Computed values

[r2SCAN] amorphous phase of In-Ga-Zn-O with 2:1:3 cation stoichiometry, Zn atom (bonded to 3 O; 3.78 Å from the defect) at an O vacancy (charge 0; the missing O was bonded to 1 Ga and 2 Zn; nearest metals Ga at 1.4 Å, Zn at 1.5 Å, Zn at 2.1 Å, Zn at 3.1 Å and In at 3.5 Å) (remark: not checked against measurements; a learned potential made the glass; with the core hole its sign may differ): Zn 1s XPS binding energy shift (initial-state approximation) referenced to the mean of all Zn sites in the defect-free film = 0.51 eV, initial-state ΔBE(Zn 1s) vs. the same atom without the defect = 0.00 eV
[r2SCAN] amorphous In-Ga-Zn oxide (In:Ga:Zn = 2:3:1), Zn atom (bonded to 5 O; 3.92 Å from the defect) at an O vacancy with one H 6.0 Å away (charge -1; as H on metal; the missing O was bonded to 1 In and 2 Ga; the metals nearest to the vacant site are In at 2.0 Å, Zn at 2.3 Å, Ga at 2.5 Å, Ga at 3.0 Å and In at 3.1 Å) (remark: not checked against measurements; a learned potential made the glass; it may ionize in a larger cell; metals trap two of the electrons, and in HSE06 such forms are almost never as stable as charge +1; without the cell's charged background, about 0.2 eV higher per unit of positive charge; with the core hole its sign may differ): Zn 1s XPS binding energy shift (initial-state approximation) referenced to the mean of all Zn sites in the defect-free film = 0.10 eV, initial-state ΔBE(Zn 1s) vs. the same atom without the defect = -0.02 eV